Simulation summary

Calculations on a surface Ga atom (bonded to 3 O, and to C of the adsorbate; 2.2 Å below the adsorbate-free surface's top heavy atom) beside intact adsorbed CO on a-InGaZnO₄ with OH coverage of 6.9 nm⁻² (coverage 0.86 per nm²) with PBEsol ΔSCF on r²SCAN+rVV10 geometries (remark: its lab check passed, but had no case like this; one small patch, and a learned potential made the glass; the surface is metastable, as it has a lower form; at best metastable, as a reacted form is lower; a bond of the surface opens) yield a core-level Ga 2p3/2 binding-energy shift (relative to the substrate's own line) of 0.33 eV.